First-principles data

| Formula | Symmetry | Case | Theory | Remark | Isotropic hyperfine constant a(²⁹Si) [MHz] | Axial spin-dipolar term b of the ²⁹Si A-tensor (A∥ = a_iso + 2b) [MHz] |
|---|---|---|---|---|---|---|
| diamond cubic Si | Fd-3m | Ga on Si's site next to interstitial C, charge 0, spin 1/2, about C2v symmetry, nucleus: Si with 1 C at 1.82 Å and 3 Si at 2.33 to 2.46 Å, 1.82 Å from the atom with the most spin, mean of 2 alike | HSE06 | the isotropic part lacks core polarization | 33.2 | -0.65 |
| 4H-SiC | - | germanium-vacancy pair (GeSi–VC), 4H polytype, charge +1, spin 1/2, on the hexagonal site of Si and the quasi-cubic site of C, about Cs symmetry, nucleus: Si with 3 C at 1.84 to 1.89 Å, 3.27 Å from the atom with the most spin | HSE06 | the isotropic part lacks core polarization | -87.5 | -13.6 |
| Si2N2O | Cmc21 | C on N's site next to C on N's site, charge +1, spin 1/2, about C1 symmetry, nucleus: Si with 1 O at 1.62 Å, 2 N at 1.71 to 1.72 Å and 1 C at 1.83 Å, 1.83 Å from the atom with the most spin | PBEsol on HSE06 geometries | this charge is never the stable one; the isotropic part lacks core polarization | 20.1 | -0.84 |
| α-quartz SiO2 | - | phosphorus-oxygen pair (P_{Si}–O_{i}), charge 0, spin 1/2, about C2 symmetry, nucleus: Si with 4 O at 1.61 Å, 3.39 Å from the atom with the most spin | r2SCAN on HSE06 geometries | the isotropic part lacks core polarization | 0.03 | -0.32 |
| β-Si3N4 | P63/m | C on Si's site next to a vacancy of N, charge -2, spin 1/2, on the N site with 3 Si at a mean 1.74 Å, about C1 symmetry, nucleus: Si with 4 N at 1.72 to 1.77 Å, 3.05 Å from the atom with the most spin | DD-PBE0 on HSE06 geometries | the isotropic part lacks core polarization | -24.2 | -2.62 |